First-principles data

At the LAK on r2SCAN geometries level, an In atom (bonded to 5 O at 2.06 to 2.30 Å) in In-Ga-Zn oxide (amorphous, 3:1:2 metal atomic ratio) (melt-quench model no. 3, without defects) (remark: such values missed their lab check, which had only other elements; a learned potential made the glass) shows a C_Q(¹¹⁵In) of 172 MHz.
At the r2SCAN level, an In atom (bonded to 5 O at 2.06 to 2.23 Å) in amorphous InGaZnO4 of low density (4.75 g/cm³) (defect-free, quenched sample 3) (remark: such values missed their lab check, which had only other elements; a learned potential made the glass) shows a C_Q(¹¹⁵In) of -170 MHz and an asymmetry η_Q of the quadrupole coupling tensor of 0.69.
According to r2SCAN with semicore states, an In atom (bonded to 5 O at 2.10 to 2.18 Å) in amorphous In2O3 (melt-quench model no. 4, without defects) (remark: such values missed their lab check, which had only other elements; a learned potential made the glass; the sign means little, as η is near 1) has a C_Q(¹¹⁵In) of 192 MHz.
According to r2SCAN, an In atom (bonded to 6 O; 2.58 Å from the defect) at interstitial H (charge -1; as a hydroxyl; nearest metals In at 2.4 Å, In at 2.6 Å, In at 2.6 Å, Ga at 2.7 Å and In at 3.0 Å) in In-Ga-Zn oxide (amorphous, 5:1:3 metal atomic ratio) (remark: such values missed their lab check, which had only other elements; a learned potential made the glass; the structure isn't a minimum in HSE06; it may ionize in a larger cell; metals trap two of the electrons, and in HSE06 such forms are almost never as stable as charge +1) has a C_Q(¹¹⁵In) of -208 MHz and an asymmetry η_Q of the quadrupole coupling tensor of 0.76.
According to HSE06 on r2SCAN geometries, an In atom (bonded to 5 O at 2.07 to 2.18 Å) in a-InZnO (In:Zn = 1:3) (melt-quench model no. 4, without defects) (remark: such values missed their lab check, which had only other elements; a learned potential made the glass) has a C_Q(¹¹⁵In) of 300 MHz.
According to HSE06 on r2SCAN geometries, an In atom (bonded to 5 O; to 6 O without the defect; 2.34 Å from the defect) at an O vacancy (charge +2; the missing O was bonded to 2 In and 1 Ga; nearest metals In at 2.3 Å, In at 2.3 Å, Ga at 2.4 Å, Zn at 2.6 Å and Zn at 3.4 Å) in In-Ga-Zn oxide (amorphous, 4:2:3 metal atomic ratio) (remark: such values missed their lab check, which had only other elements; a learned potential made the glass) has a C_Q(¹¹⁵In) of 261 MHz.
According to LAK on r2SCAN geometries, an In atom (bonded to 6 O; 3.20 Å from the defect) at interstitial H (charge -1; as a hydroxyl; nearest metals In at 2.5 Å, Zn at 2.6 Å, Ga at 2.6 Å, In at 2.6 Å and In at 3.0 Å) in In-Ga-Zn oxide (amorphous, 2:1:1 metal atomic ratio) (remark: such values missed their lab check, which had only other elements; a learned potential made the glass; it may ionize in a larger cell; metals trap two of the electrons, and in HSE06 such forms are almost never as stable as charge +1; includes a lasting rearrangement of the glass) has a C_Q(¹¹⁵In) of -142 MHz.
At the r2SCAN with semicore states level, an In atom (bonded to 5 O at 2.05 to 2.28 Å) in a-InZnO (In:Zn = 2:1) (melt-quench model no. 1, without defects) (remark: such values missed their lab check, which had only other elements; a learned potential made the glass) shows a C_Q(¹¹⁵In) of -239 MHz.
At the HSE06 on r2SCAN geometries level, an In atom (bonded to 4 O and 1 H; to 4 O without the defect; 1.97 Å from the defect) at an O vacancy holding two H (charge +2; as one H on metal and a hydroxyl; the missing O was bonded to 3 In and 1 Zn; nearest metals In at 1.9 Å, In at 2.3 Å, Zn at 2.6 Å, In at 2.8 Å and In at 3.4 Å) in In-Ga-Zn oxide (amorphous, 10:1:1 metal atomic ratio) (remark: such values missed their lab check, which had only other elements; a learned potential made the glass) shows a C_Q(¹¹⁵In) of -318 MHz.
According to HSE06 on r2SCAN geometries, an In atom (bonded to 6 O; 2.73 Å from the defect) at interstitial H (charge -1; as a hydroxyl; nearest metals In at 2.6 Å, In at 2.7 Å, In at 2.8 Å, In at 2.9 Å and In at 2.9 Å) in a-InZnO (In:Zn = 5:1) (remark: such values missed their lab check, which had only other elements; a learned potential made the glass; it may ionize in a larger cell; metals trap two of the electrons, and in HSE06 such forms are almost never as stable as charge +1; includes a lasting rearrangement of the glass) has a C_Q(¹¹⁵In) of -361 MHz.
At the r2SCAN with semicore states level, an In atom (bonded to 6 O at 2.07 to 2.46 Å) in a-InZnO (In:Zn = 1:2) (melt-quench model no. 2, without defects) (remark: such values missed their lab check, which had only other elements; a learned potential made the glass) shows a C_Q(¹¹⁵In) of -225 MHz.
At the LAK on r2SCAN geometries level, an In atom (bonded to 5 O; 3.51 Å from the defect) at an O vacancy holding one H (charge +1; as H on metal; the missing O was bonded to 1 In and 3 Zn; nearest metals Zn at 1.7 Å, In at 2.2 Å, Zn at 2.4 Å, Zn at 2.5 Å and In at 3.3 Å) in amorphous In-Zn oxide (In:Zn = 1:1) (remark: such values missed their lab check, which had only other elements; a learned potential made the glass) shows a C_Q(¹¹⁵In) of 163 MHz.
At the r2SCAN level, an In atom (bonded to 4 O and 1 H; to 5 O without the defect; 2.30 Å from the defect) at an O vacancy holding one H (charge +1; as H on metal; the missing O was bonded to 2 In and 2 Zn; nearest metals Zn at 1.8 Å, In at 2.1 Å, In at 2.3 Å, Zn at 2.5 Å and In at 3.1 Å) in In-Ga-Zn oxide (amorphous, 1:1:2 metal atomic ratio) (remark: such values missed their lab check, which had only other elements; a learned potential made the glass) shows a C_Q(¹¹⁵In) of -278 MHz and an asymmetry η_Q of the quadrupole coupling tensor of 0.49.
At the r2SCAN level, an In atom (neighbours O at 2.10, 2.14, 2.15 and 2.29 Å; H at 1.85 Å; nearest metal Ga at 3.08 Å; 1.85 Å from the defect) at an O vacancy holding one H (charge +1; as H on metal; the missing O was bonded to 2 In and 2 Ga; nearest metals Ga at 1.8 Å, Ga at 2.2 Å, In at 2.3 Å, In at 2.7 Å and Ga at 3.5 Å) in a-InGaO (In:Ga = 1:2) (remark: such values missed their lab check, which had only other elements; a learned potential made the glass; includes a lasting rearrangement of the glass) shows a C_Q(¹¹⁵In) of 117 MHz and an asymmetry η_Q of the quadrupole coupling tensor of 0.35.
At the HSE06 on r2SCAN geometries level, an In atom (bonded to 6 O; 3.43 Å from the defect) at an O vacancy holding two H (charge +2; as one H on metal and a hydroxyl; the missing O was bonded to 3 In; nearest metals In at 1.8 Å, In at 2.2 Å, In at 2.3 Å, In at 3.7 Å and In at 3.7 Å) in a-InGaO (In:Ga = 3:1) (remark: such values missed their lab check, which had only other elements; a learned potential made the glass) shows a C_Q(¹¹⁵In) of 183 MHz.
At the HSE06 on r2SCAN geometries level, an In atom (bonded to 6 O at 2.06 to 2.57 Å) in In-Ga-Zn oxide (amorphous, 3:1:1 metal atomic ratio) (melt-quench model no. 4, without defects) (remark: such values missed their lab check, which had only other elements; a learned potential made the glass) shows a C_Q(¹¹⁵In) of 297 MHz.